Computed values

compound; symmetry; observed; functional; computed bandgap [eV]
FrOsF6; R-3; -; HSE; 3.82
wurtzite BAs; P63mc; BAs (zincblende, F-43m): band gap = 1.82 eV; HSE; 1.78
BiNbO4; Cmc21; BiNbO4 (phase not stated): band gap = 2.6 eV; GW (G0W0@r2SCAN); 3.73
Rh2ZnSn4; R-3m; -; r²SCAN; 0.00